## Co2Fe2Ni2Pd (Pm)
HSE06 hybrid DFT results
average DOS within approximately ±0.4 eV of the Fermi level: 0.358 states/eV per atom
spin polarization near the Fermi level: -39.52 %
max. atomic spin moment ms: 3.250 μ_B

## Cu5Rh4 (I4/mmm), Al substituting for Cu (next to 4 Cu and 8 Rh), 1 of 15 replaced
HISS results
average DOS within approximately ±0.4 eV of the Fermi level: 0.514 states/eV per atom